Calculated properties

clean W(110), MoCl5 adsorbed on a full inhibitor layer of butanoic acid (bound by nPrCOOH → C4H7O* + O* + ½ H2; 4.0 per nm²), less one molecule per cell,, 1.48 nm² cell, gas at 10 Pa / transition-state theory on optB88-vdW//r2SCAN+rVV10 (remark: not checked against measurements; with estimated vibrations) / log10(θ) at adsorption-desorption equilibrium for the intact molecule, 400 °C, reactions ignored: 0.0
clean Co(0001), MoOCl4 adsorbed, 0.84 nm² cell, gas at 10 Pa / transition-state theory on rev-vdW-DF2//r2SCAN+rVV10 (remark: this method missed its lab check on desorption; the adsorbed molecule has a nearly broken bond) / log10(θ) at adsorption-desorption equilibrium for the intact molecule, 250 °C, reactions ignored: 0.0
bare TiN(100), tricarbonyl(trimethylenemethane)ruthenium adsorbed on a full inhibitor layer of hexanethiol (bound by HexSH → C6H13S* + ½ H2; 5.6 per nm²), 1.78 nm² cell, gas at 10 Pa / transition-state theory on rev-vdW-DF2//r2SCAN+rVV10 (remark: not checked against measurements; its electronic state is in doubt; with estimated vibrations) / log10(θ) at adsorption-desorption equilibrium for the intact molecule, 250 °C, reactions ignored: -12.1
Ru(0001), with a full layer of H in fcc hollows, HfCl4 adsorbed, 1.01 nm² cell, gas at 10 Pa / transition-state theory on rev-vdW-DF2//r2SCAN+rVV10 (remark: not checked against measurements; another reaction may be faster) / log10(θ) at adsorption-desorption equilibrium for the intact molecule, 250 °C, reactions ignored: -9.2
bare Cu(111), RuO4 adsorbed on a full inhibitor layer of benzotriazole (bound by benzotriazole → C6H4N3* + ½ H2; 4.7 per nm²), 1.48 nm² cell, gas at 10 Pa / transition-state theory on rev-vdW-DF2//r2SCAN+rVV10 (remark: not checked against measurements; it binds more strongly between the inhibitors; the adsorbed precursor is ionized, so this holds only at about one per cell; with estimated vibrations) / log10(θ) at adsorption-desorption equilibrium for the intact molecule, 250 °C, reactions ignored: -6.3
amorphous Si3N4 with 4.3 NH2 and 4.3 NH per nm², bis(ethylcyclopentadienyl)ruthenium adsorbed on a full inhibitor layer of butanoic acid (bound by nPrCOOH + NH2* → C4H7O2* + NH3; 4.3 per nm²), 1.16 nm² cell, gas at 10 Pa / transition-state theory on ωB97M-V//r2SCAN+rVV10 (remark: not checked against measurements; one patch of a glass that a learned potential made; the slab has a lower form; with estimated vibrations) / log10(θ) at adsorption-desorption equilibrium for the intact molecule, 250 °C, reactions ignored: -5.7
amorphous SiO<sub>2</sub> surface with an OH density of 4.1 nm⁻², dimethylbis(methylcyclopentadienyl)hafnium adsorbed on a full inhibitor layer of (dimethylamino)trimethylsilane (bound by SiMe3(NMe2) + H* → SiC3H9* + C2H7N; 2.8 per nm²), less one molecule per cell,, 1.45 nm² cell, gas at 10 Pa / transition-state theory on optB88-vdW//r2SCAN+rVV10 (remark: not checked against measurements; one patch of a glass that a learned potential made; the slab has a lower form; with estimated vibrations) / log10(θ) at adsorption-desorption equilibrium for the intact molecule, 250 °C, reactions ignored: -4.5
bare C54 TiSi<sub>2</sub>(001) surface, tricarbonyl(trimethylenemethane)ruthenium adsorbed on a full inhibitor layer of bis(dimethylamino)dimethylsilane (bound by SiMe2(NMe2)2 → SiC4H12N* + C2H6N*; 1.3 per nm²), 1.57 nm² cell, gas at 10 Pa / transition-state theory on rev-vdW-DF2//r2SCAN+rVV10 (remark: not checked against measurements; the slab has a lower form; with estimated vibrations) / log10(θ) at adsorption-desorption equilibrium for the intact molecule, 250 °C, reactions ignored: -6.8
amorphous Al<sub>2</sub>O<sub>3</sub> surface with an OH density of 7.2 nm⁻², MoCl5 adsorbed on a full inhibitor layer of pivalic acid (bound by tBuCOOH + OH* → C5H9O2* + H2O; 3.6 per nm²), 1.11 nm² cell, gas at 10 Pa / transition-state theory on rev-vdW-DF2//r2SCAN+rVV10 (remark: not checked against measurements; one patch of a glass that a learned potential made; the slab has a lower form; with estimated vibrations) / log10(θ) at adsorption-desorption equilibrium for the intact molecule, 400 °C, reactions ignored: -10.8
amorphous HfO<sub>2</sub> surface with an OH density of 6.7 nm⁻², (cyclopentadienyl)tris(dimethylamido)hafnium adsorbed on a full inhibitor layer of ethanethiol (bound by EtSH + OH* → C2H5S* + H2O; 3.3 per nm²), 1.19 nm² cell, gas at 10 Pa / transition-state theory on r2SCAN+rVV10 (remark: not checked against measurements; one patch of a glass that a learned potential made; with estimated vibrations) / log10(θ) at adsorption-desorption equilibrium for the intact molecule, 250 °C, reactions ignored: -7.6
hydroxylated monoclinic ZrO<sub>2</sub>(-111) facet bearing 4.5 bridging OH groups per square nanometer, tricarbonyl(trimethylenemethane)ruthenium adsorbed on a full inhibitor layer of butanethiol (bound by BuSH + OH* → C4H9S* + H2O; 3.0 per nm²), 1.33 nm² cell, gas at 10 Pa / transition-state theory on rev-vdW-DF2//r2SCAN+rVV10 (remark: not checked against measurements; with estimated vibrations) / log10(θ) at adsorption-desorption equilibrium for the intact molecule, 250 °C, reactions ignored: -8.4
model of the native oxide film on cobalt, wurtzite CoO(0001) with bridging OH at a surface density of 5.7 nm⁻², bis(ethylcyclopentadienyl)ruthenium adsorbed on a full inhibitor layer of butanethiol (bound by BuSH + OH* → C4H9S* + H2O; 5.7 per nm²), 1.40 nm² cell, gas at 10 Pa / transition-state theory on rev-vdW-DF2//r2SCAN+rVV10 (remark: not checked against measurements; this method nearly closes the oxide's gap; with estimated vibrations) / log10(θ) at adsorption-desorption equilibrium for the intact molecule, 250 °C, reactions ignored: -10.9
clean Mo(110), Mo(CO)6 adsorbed on a full inhibitor layer of ethanol (bound by EtOH → C2H5O* + ½ H2; 5.9 per nm²), 1.54 nm² cell, gas at 10 Pa / transition-state theory on rev-vdW-DF2//r2SCAN+rVV10 (remark: not checked against measurements; with estimated vibrations) / log10(θ) at adsorption-desorption equilibrium for the intact molecule, 250 °C, reactions ignored: -9.8
amorphous TiO<sub>2</sub> surface with an OH density of 4.1 nm⁻², tetrakis(dimethylamido)hafnium adsorbed on a full inhibitor layer of pyridine (bound by pyridine + H* → C5H6N*; 1.4 per nm²), 1.46 nm² cell, gas at 10 Pa / transition-state theory on rev-vdW-DF2//r2SCAN+rVV10 (remark: not checked against measurements; one patch of a glass that a learned potential made; the reference layer relaxed to a lower form; with estimated vibrations) / log10(θ) at adsorption-desorption equilibrium for the intact molecule, 250 °C, reactions ignored: -5.7
Si(100)-(2×1), with one Cl on each dimer atom, HfCl4 adsorbed, 1.18 nm² cell, gas at 10 Pa / transition-state theory on ωB97M-V//r2SCAN+rVV10 (remark: not checked against measurements) / log10(θ) at adsorption-desorption equilibrium for the intact molecule, 250 °C, reactions ignored: -9.4